Q: What does HSE06 hybrid DFT give for Ir₂NiPt (I-4m2)?
A: The electronic density of states near the Fermi level (within about 0.2 eV) is 0.812 states/eV per atom and the ⟨vF⟩ is 4.574 10⁵ m/s.